Computed values

At the ωB97M-V//ωB97X-D3(BJ) level, gaseous Fe(CO)2(NO)2 (name: dicarbonyldinitrosyliron) (remark: spin-contaminated) shows a Fe 3d share of the extra electron's orbital in the relaxed anion of 54 %, a C 2p share of the extra electron's orbital in the relaxed anion of 14 %, a O 2p share of the extra electron's orbital in the relaxed anion of 14 %, a N 2p share of the extra electron's orbital in the relaxed anion of 11 % and a root-mean-square radius of the extra electron's orbital in the relaxed anion of 1.7 Å.